First-principles data

- alpha-alumina, complex of C on the Al site and C on the Al site, charge +2, Ci symmetry, local vibrational mode: the 3rd highest of 6, shared by the defect's C and C: r2SCAN (remark: its lab check passed, but had no case like this) harmonic vibrational frequency shift on substituting ¹³C for both ¹²C atoms of the defect -38.7 cm-1
- germanium-I, complex of an interstitial H atom and substitutional B, at the measured lattice, charge 0, C3v symmetry, local vibrational mode: the 2nd highest of 4, 2-fold degenerate: r2SCAN harmonic frequency shift on replacing the defect's hydrogen with deuterium -5.7 cm-1, ratio of harmonic wavenumbers before and after replacing the H atom in the defect with deuterium 1.010, harmonic vibrational frequency shift on substituting ¹⁰B for the defect's ¹¹B 24.5 cm-1
- disilicon dinitride oxide (space group Cmc21), complex of a N vacancy and B on the Si site, charge 0, C1 symmetry, local vibrational mode: the highest of 2, mainly a stretch of O-B: r2SCAN (remark: its lab check passed, but had no case like this; may lie within the host's longitudinal optical band) harmonic vibrational frequency shift on substituting ¹⁰B for the defect's ¹¹B 32.2 cm-1, ¹⁶O → ¹⁸O isotope shift of the harmonic frequency for an O atom 1.38 Å from the defect B atom -14.7 cm-1
- monoclinic HfO2 (space group P21/c), Si on Hf's site, charge -1, C1 symmetry, local vibrational mode: the 2nd highest of 2, mainly a stretch of O-Si: r2SCAN (remark: its lab check passed, but had no case like this; may lie within the host's longitudinal optical band) harmonic vibrational frequency shift on substituting ³⁰Si for the defect's ²⁸Si -5.7 cm-1
- 4H-silicon carbide, interstitial N atom, 4H polytype, charge 0, Cs symmetry, local vibrational mode: the 4th highest of 4, in a phonon gap: r2SCAN (remark: its lab check passed, but had no case like this) Δω_harm (¹⁴N → ¹⁵N at the defect N) -3.8 cm-1
- 2H-tungsten disulfide (space group P63/mmc), complex of an interstitial H atom and C on the S site, 2H polytype, at the measured lattice, charge -1, C3v symmetry, local vibrational mode: the 3rd highest of 4: r2SCAN harmonic frequency shift on replacing the defect's hydrogen with deuterium -24.2 cm-1, ratio of harmonic wavenumbers before and after replacing the H atom in the defect with deuterium 1.038, ¹²C→¹³C isotope shift of the harmonic frequency for the defect's C atom -22.5 cm-1
- beta-silicon nitride (space group P63/m), complex of Ge on the Si site and C on the Si site, charge -2, C1 symmetry, local vibrational mode: the highest of 2 found about its light atoms, in a phonon gap: r2SCAN (remark: its lab check passed, but had no case like this; further local modes may be missing; may lie within the host's longitudinal optical band) ¹²C→¹³C isotope shift of the harmonic frequency for the defect's C atom -10.6 cm-1
- HfZrO4 (space group Pc), vacancy of O next to interstitial H, polar orthorhombic phase, Hf and Zr in alternate (001) planes, charge -1, at a 4-fold site of O, C1 symmetry, local vibrational mode: the 2nd highest of 2: r2SCAN harmonic frequency shift on replacing the defect's hydrogen with deuterium -311.1 cm-1, ratio of harmonic wavenumbers before and after replacing the H atom in the defect with deuterium 1.380
- IGZO (space group P2/m), complex of an In vacancy and N on the O site, Ga and Zn ordered in rows, charge +2, C1 symmetry, local vibrational mode: the 2nd highest of 3, an asymmetric O-N-O stretch: r2SCAN (remark: its lab check passed, but had no case like this) Δω_harm (¹⁴N → ¹⁵N at the defect N) -25.3 cm-1
- low quartz (silica), native O interstitial, charge 0, C1 symmetry, local vibrational mode: the highest of 2, in a phonon gap: r2SCAN (remark: its lab check passed, but had no case like this) change in harmonic vibrational frequency upon ¹⁸O labeling of the ¹⁶O atom of the defect -16.4 cm-1, harmonic ¹⁶O → ¹⁸O isotope shift for an O atom 1.48 Å from the defect O atom -25.6 cm-1
- wurtzite GaN (space group P63mc), Si on Ga's site next to interstitial N, charge 0, Cs symmetry, local vibrational mode: the 8th highest of 11, in a phonon gap: r2SCAN (remark: its lab check passed, but had no case like this) Δω_harm (¹⁴N → ¹⁵N at the defect N) -2.1 cm-1, harmonic vibrational frequency shift on substituting ³⁰Si for the defect's ²⁸Si -0.7 cm-1
- diamond cubic silicon, complex of an interstitial C atom and substitutional Au, charge -2, Cs symmetry, local vibrational mode: the highest of 2: r2SCAN ¹²C→¹³C isotope shift of the harmonic frequency for the defect's C atom -32.9 cm-1, isotopic shift Δν in the harmonic approximation (³⁰Si relative to ²⁸Si at a site 1.81 Å from the C of the defect) -2.9 cm-1
- monoclinic zirconia, complex of a native O interstitial and an interstitial H atom, charge -1, C1 symmetry, local vibrational mode: the highest of 3, mainly a stretch of O-H: r2SCAN harmonic frequency shift on replacing the defect's hydrogen with deuterium -994.9 cm-1, ratio of harmonic wavenumbers before and after replacing the H atom in the defect with deuterium 1.375, change in harmonic vibrational frequency upon ¹⁸O labeling of the ¹⁶O atom of the defect -11.6 cm-1
- bixbyite indium oxide, complex of an interstitial H atom and Si on the In site, charge +2, C1 symmetry, local vibrational mode: the highest of 7, mainly a stretch of O-H: r2SCAN (remark: rough, as the stretch pulls hard on its neighbours) harmonic frequency shift on replacing the defect's hydrogen with deuterium -922.8 cm-1, ratio of harmonic wavenumbers before and after replacing the H atom in the defect with deuterium 1.375, ¹⁶O → ¹⁸O isotope shift of the harmonic frequency for an O atom 0.98 Å from the defect H atom -10.7 cm-1
- 2H-tungsten diselenide, interstitial H atom, 2H polytype, at the measured lattice, charge +1, D3h symmetry, local vibrational mode: the highest of 2, 2-fold degenerate: r2SCAN harmonic frequency shift on replacing the defect's hydrogen with deuterium -394.0 cm-1, ratio of harmonic wavenumbers before and after replacing the H atom in the defect with deuterium 1.412
- cubic Y2O3 (space group Ia-3), F on O's site next to N on O's site, charge 0, C1 symmetry, local vibrational mode: the only one: r2SCAN (remark: its lab check passed, but had no case like this; may lie within the host's longitudinal optical band) Δω_harm (¹⁴N → ¹⁵N at the defect N) -14.2 cm-1
- diamond (carbon), complex of a native C interstitial and a native C interstitial, charge +1, C2h symmetry, local vibrational mode: the 5th highest of 5 found about its light atoms: r2SCAN (remark: the defect has a further local mode, which wasn't calculated) harmonic vibrational frequency shift on substituting ¹³C for both ¹²C atoms of the defect -11.8 cm-1